DFT results

[r2SCAN+rVV10] C12H12Cl4N2Pd (P-1, no. 2): electron effective mass m* = 1.01 m_0
[MS0] nickel hafnium germanide (Ni2HfGe2) (I4/mmm, no. 139): volume = 14.1 Å3/atom
[AM05] Rb2LiRhF6 (Fm-3m) (remark: doubtful: it includes the strain energy of another functional's geometry): enthalpy of formation = -2.56 eV/atom
[optPBE-vdW] Ta5Cr2 intermetallic (R-3m, no. 166), (0001) biaxial strain, ε = +0.75%: computed energy gap = 0.00 eV
[DFT-HSE06] CoTa6C3S6 (C2/m, no. 12) (remark: doubtful: it includes the strain energy of another functional's geometry): enthalpy of formation = -1.01 eV/atom
[PBEsol+D3(BJ)] C15H15N3O2 (P-1, no. 2), pressure: 2 GPa: directionally averaged hole effective mass (harmonic mean) = 2.390 m_0
[DFT-PBEsol] lanthanum platinum lead silicide (LaPtPb2Si) (I4mm, no. 107), under uniaxial strain of +2.4% in the [110] direction: near-Fermi-level density of states (DOS, window half-width ≈ 0.2 eV) = 0.315 states/eV per atom, elastic strain energy = 2.967 meV/atom, stress along the uniaxial loading direction (positive for tension) = 1.508 GPa
[DFT-HSE06] potassium sodium lanthanum fluoride (K2NaLaF6) (I4/m, no. 87), (001) biaxial strain, ε = -0.75% (remark: doubtful): directionally averaged hole effective mass (harmonic mean) = 3.981 m_0
[DFT-PBEsol] Pt5CuAl4 intermetallic (P4/mmm, no. 123): lowest zone-center optical phonon frequency (negative if imaginary) = 50.08 cm⁻¹
[DFT-PBEsol] Fe4ZnGa3 (R-3m), -0.8% uniaxial strain along [1-100]: lattice parameter c = 19.82 Å, D_calc = 8.884 g cm⁻³, mean nearest-neighbour (NN) spacing = 2.461 Å, shortest Ga nearest-neighbour distance = 2.460 Å, maximum first-shell bond length around gallium = 2.489 Å, average transverse strain = 0.267 %
[MS1] Mo3Pt2Cu3 intermetallic (R32, no. 155): enthalpy of formation = 0.10 eV/atom
[MS-B86bl] scandium telluride (ScTe2) (Immm, no. 71) (remark: doubtful: it includes the strain energy of another functional's geometry): enthalpy of formation = -1.03 eV/atom